First-principles data

Ba2AsCl (space group R-3m, rhombohedral) (constrained to the Ba2PCl lattice) was studied in PBEsol (remark: without LO-TO splitting), where its top zone-centre optical mode equals 157 1/cm. Lu2C3N6 (space group R-3c) (+1.6% uniaxial strain along [1-100]) was studied in HSE06, where its calculated minimum direct band gap equals 5.500 eV. Within PET-OMat-S (machine-learned potential), KNaIn2Si2 (space group P4mm, tetragonal) is found to have a compression modulus of 26 GPa. Fr2Se2S (space group Cmc21, orthorhombic) was studied in HSE06 (remark: doubtful: it includes the strain energy of another functional's geometry), where its enthalpy of mixing ΔH_mix from the Cmc21 end members Fr2Se3 and Fr2S3 equals 23.51 meV per atom. Within r2SCAN+D3(BJ), Bi3SbTe6 (space group Pm, monoclinic) is found to have an E_form of -0.23 eV/atom. Within MS-PBEl, BaSrMg (space group Imma) (remark: doubtful: it includes the strain energy of another functional's geometry) is found to have an E_form of 0.04 eV/atom. Within DD-r2SCANH+SOC, KAsF6 (potassium hexafluoroarsenate(V)) (space group R-3, rhombohedral) (constrained to the KPF6 lattice) is found to have a calculated minimum direct band gap of 12.62 eV. Cu2Ga2SeTe3 (space group C2) (-2.4% biaxial strain in the (001) plane) was studied in PET-OMat-S (machine-learned potential), where its wavenumber of the lowest-lying optical phonon at the Brillouin zone centre (negative if imaginary) equals 50.00 1/cm. Au2CrInO4 (space group C2/m, monoclinic) was studied in r2SCAN0 (remark: not the ground state), where its max. atomic spin moment ms equals 2.939 Bohr magnetons. Within N12, Rb2AuBr3Cl (space group Amm2, orthorhombic) is found to have a volume per atom of 37.7 Å³ per atom. Within PET-MAD-S 1.6 (machine-learned potential), Cr6S (space group P-31m, trigonal) is found to have a compression modulus of 206 GPa. Nb2WZn (space group P4/mmm) was studied in PBEsol, where its Debye temperature from elastic constants equals 362.4 K. Ba2LaTaO6 (space group R-3, rhombohedral) (under uniaxial strain of +0.8% in the [1-100] direction) was studied in HSE06 (remark: without LO-TO splitting), where its top zone-centre optical mode equals 792 1/cm. V2Al3 (space group C2/m, monoclinic) was studied in SevenNet-l3i5 (machine-learned potential) (remark: doubtful: it relaxed to a cell whose proportions differ from the given one's by over 8%; without LO-TO splitting), where its top zone-centre optical mode equals 351 1/cm. When BaO (Fm-3m) is measured, the band gap is 4.2 eV (single crystal). BaO (baria) (space group P63/m, hexagonal) was studied in evGW0@PBEsol, where its calculated E_gap equals 2.86 eV. Within r²SCAN, SrZn2F6 (space group C2/m, monoclinic) (ε_biax = +1.2% in the (001) plane) is found to have a unit-cell edge length a of 10.31 Å, a cell length b of 4.058 Å, a lattice constant c of 7.373 Å, a density of 4.144 g/cm^3, an average nearest-neighbour interatomic distance of 2.046 Å and a minimum first-shell coordination distance d_min of Zn of 1.949 Å. monoclinic aluminum orthoniobate (ε_biax = +1% in the (001) plane) was studied in r²SCAN, where its distance from O to its farthest first-shell neighbor equals 2.192 Å and its relative change in the (001) interplanar spacing equals -0.575 %. Within HSE06, Cs2TeBr4I2 (space group I4/mmm, tetragonal) is found to have a compression modulus of 8 GPa. Hg2CuSbS4 (space group I-42m, tetragonal) was studied in r²SCAN, where its wavenumber of the lowest-lying optical phonon at the Brillouin zone centre (negative if imaginary) equals 18.98 1/cm. HfTiZnIn (space group P4mm, tetragonal) (ε_biax = +1.2% in the (001) plane) was studied in r2SCAN+SOC, where its volume per atom equals 18.4 Å³ per atom. ZrPd2Zn (space group P63/mmc, hexagonal) was studied in r²SCAN, where its basal-plane ρe-ph at 300 K equals 21.43 μΩ-cm, its ρc (phonon-limited, 300 K) equals 21.60 μΩ-cm, its EPC constant λ equals 0.364 and its electronic mean free path ℓ at 300 K equals 6.615 nm. CaClI (space group C2/m, monoclinic) (under uniaxial strain of +1.5% in the [001] direction) was studied in SevenNet-l3i5+D3(BJ) (machine-learned potential) (remark: without LO-TO splitting), where its top zone-centre optical mode equals 226 1/cm. Within HSE12s, CoAg7 (space group Fmmm, orthorhombic) is found to have a mean density of states in a window of roughly ±0.4 eV centred on EF of 0.251 states/eV per atom and a max. atomic spin moment ms of 2.075 Bohr magnetons. Within PBEsol, CeLiGe (space group P63/mmc, hexagonal) is found to have a volume per atom of 20.3 Å³ per atom.